DFT results

According to DFT (PBEsol), VRuTe3 (R-3) has a density of 7.938 g/cm³, a mean distance to the nearest neighbour of 2.644 Å, a lattice constant a of 6.937 Å, a lattice constant c of 16.11 Å, a mean distance from Ru to its 6 nearest neighbours of 2.664 Å and a mean distance from V to its 6 nearest neighbours of 2.687 Å.

According to r2SCAN+D3(BJ), monoclinic Y6SiC2I6 (C2/m) has a density of 5.189 g/cm³, a mean distance to the nearest neighbour of 2.791 Å, a lattice constant a of 6.882 Å, a lattice constant b of 11.92 Å, a lattice constant c of 10.76 Å and a β of the conventional cell of 102.3 °.

According to r2SCAN meta-GGA, trigonal W8Ta3Zr (P3m1) has a density of 16.53 g/cm³, a mean distance to the nearest neighbour of 2.765 Å, a lattice constant a of 5.310 Å, a lattice constant c of 8.658 Å, a mean distance from Ta to its 16 nearest neighbours of 3.140 Å and a mean distance from Zr to its 16 nearest neighbours of 3.154 Å.

According to r2SCAN meta-GGA, orthorhombic Co3AlMo2Ti6 (Cmmm) has a density of 6.468 g/cm³, a mean distance to the nearest neighbour of 2.640 Å, a lattice constant a of 4.371 Å, a lattice constant b of 13.13 Å, a lattice constant c of 6.111 Å and a mean distance from Al to its 8 nearest neighbours of 2.703 Å.

According to HSE06+D3, Bi8Te9S3 (Pm) has a density of 7.274 g/cm³, a mean distance to the nearest neighbour of 2.832 Å, a lattice constant a of 11.89 Å, a lattice constant b of 4.241 Å, a lattice constant c of 13.20 Å and a β of the conventional cell of 90.59 °.

When HgSe (F-43m) is measured, the density is 8.245 g/cm³ (298 K). At the r2SCAN+D3(BJ) level, orthorhombic mercuric selenide (HgSe) (Pnma) shows a density of 8.474 g/cm³, a mean distance to the nearest neighbour of 2.503 Å, a lattice constant a of 7.473 Å, a lattice constant b of 6.591 Å, a lattice constant c of 4.449 Å and a mean distance from Se to its 2 nearest neighbours of 2.505 Å.

At the HSE06 hybrid DFT level, Mg2Cu4SiGeS6Se2 (Cm) shows a density of 3.925 g/cm³, a mean distance to the nearest neighbour of 2.268 Å, a lattice constant a of 10.57 Å, a lattice constant b of 7.756 Å, a lattice constant c of 7.784 Å and a β of the conventional cell of 90.50 °.

According to DFT (PBEsol), monoclinic SnGe2SiTe4S4 (P2) has a density of 4.384 g/cm³, a mean distance to the nearest neighbour of 2.343 Å, a lattice constant a of 5.718 Å, a lattice constant b of 9.889 Å, a lattice constant c of 6.235 Å and a β of the conventional cell of 90.47 °.

At the HSE06+D3 level, Hf2ZrSSe5 (Cm) shows a density of 6.391 g/cm³, a mean distance to the nearest neighbour of 2.619 Å and a mean distance from Zr to its 6 nearest neighbours of 2.679 Å.

According to r2SCAN meta-GGA, triclinic Pd10SeS (P-1) has a density of 10.75 g/cm³, a mean distance to the nearest neighbour of 2.483 Å, a lattice constant a of 5.035 Å, a lattice constant b of 5.337 Å, a lattice constant c of 6.976 Å and a mean distance from Se to its 8 nearest neighbours of 2.599 Å.

According to r2SCAN meta-GGA, monoclinic PtCo2Ni3 (Pm) has a density of 11.71 g/cm³, a mean distance to the nearest neighbour of 2.465 Å, a lattice constant a of 6.181 Å, a lattice constant b of 2.567 Å, a lattice constant c of 8.743 Å and a β of the conventional cell of 90.34 °.

According to DFT (PBEsol), monoclinic Pt5FePd (Cm) has a density of 18.55 g/cm³, a mean distance to the nearest neighbour of 2.694 Å, a lattice constant a of 9.094 Å, a lattice constant b of 2.742 Å, a lattice constant c of 8.208 Å and a β of the conventional cell of 95.54 °.

According to r2SCAN meta-GGA, cubic Cd4Ni16LuY3 (P-43m) has a density of 9.024 g/cm³, a mean distance to the nearest neighbour of 2.576 Å, a lattice constant a of 6.958 Å, a mean distance from Y to its 16 nearest neighbours of 2.923 Å and a mean distance from Lu to its 16 nearest neighbours of 2.903 Å.

At the HSE06 hybrid DFT level, monoclinic GaAlSc6Y2N10 (C2) shows a density of 4.905 g/cm³, a mean distance to the nearest neighbour of 2.196 Å, a lattice constant a of 5.572 Å, a lattice constant b of 15.92 Å, a lattice constant c of 5.572 Å and a β of the conventional cell of 110.4 °.

At the r2SCAN meta-GGA level, Ca4LaY3Ir4Zn4 (C2) shows a density of 7.111 g/cm³, a mean distance to the nearest neighbour of 2.764 Å, a lattice constant a of 9.142 Å, a lattice constant b of 11.19 Å, a lattice constant c of 8.136 Å and a β of the conventional cell of 116.4 °.

At the r2SCAN meta-GGA level, orthorhombic CoIr2Pt3 (Cmmm) shows a density of 19.86 g/cm³, a mean distance to the nearest neighbour of 2.694 Å, a lattice constant a of 3.846 Å, a lattice constant b of 11.54 Å, a lattice constant c of 7.755 Å and a mean distance from Co to its 12 nearest neighbours of 2.701 Å.

At the DFT (PBEsol) level, triclinic Sn4Zn4PNAs6 (P1) shows a density of 5.576 g/cm³, a mean distance to the nearest neighbour of 2.316 Å, a lattice constant a of 6.919 Å, a lattice constant b of 6.956 Å, a lattice constant c of 8.059 Å and a mean distance from P to its 4 nearest neighbours of 2.414 Å.

According to DFT (PBEsol), Fe4Pt3Cu2 (C2/m) has a density of 13.52 g/cm³, a mean distance to the nearest neighbour of 2.568 Å, a lattice constant a of 8.458 Å, a lattice constant b of 3.697 Å, a lattice constant c of 7.834 Å and a β of the conventional cell of 110.3 °.

According to r2SCAN meta-GGA, orthorhombic Ga3InPdSr (Cmcm) has a density of 6.850 g/cm³, a mean distance to the nearest neighbour of 2.756 Å, a lattice constant a of 4.363 Å, a lattice constant b of 16.69 Å, a lattice constant c of 6.898 Å and a mean distance from In to its nearest neighbour of 2.646 Å.

At the r2SCAN meta-GGA level, BaSrBi2O5 (Pnma) shows a density of 6.474 g/cm³, a mean distance to the nearest neighbour of 2.186 Å, a lattice constant a of 14.85 Å, a lattice constant b of 6.299 Å, a lattice constant c of 7.927 Å and a mean distance from Sr to its 6 nearest neighbours of 2.558 Å.

At the HSE06 hybrid DFT level, monoclinic MgSrC4 (C2/m) shows a density of 2.853 g/cm³, a mean distance to the nearest neighbour of 1.649 Å, a lattice constant a of 13.69 Å, a lattice constant b of 3.831 Å, a lattice constant c of 7.200 Å and a β of the conventional cell of 99.49 °.

According to HSE06 hybrid DFT, monoclinic Al2HgCd3Ag2S8 (Pm) has a density of 4.664 g/cm³, a mean distance to the nearest neighbour of 2.377 Å, a lattice constant a of 7.167 Å, a lattice constant b of 7.899 Å, a lattice constant c of 7.243 Å and a β of the conventional cell of 112.5 °.

According to HSE06 hybrid DFT, monoclinic Al8Ga2P4Sb5As (C2) has a density of 3.897 g/cm³, a mean distance to the nearest neighbour of 2.479 Å, a lattice constant a of 5.824 Å, a lattice constant b of 29.22 Å, a lattice constant c of 5.823 Å and a β of the conventional cell of 90.04 °.

At the r2SCAN meta-GGA level, orthorhombic Au3PtB4 (C222) shows a density of 12.01 g/cm³, a mean distance to the nearest neighbour of 1.949 Å, a lattice constant a of 5.796 Å, a lattice constant b of 6.823 Å, a lattice constant c of 5.799 Å and a mean distance from Pt to its 4 nearest neighbours of 2.140 Å.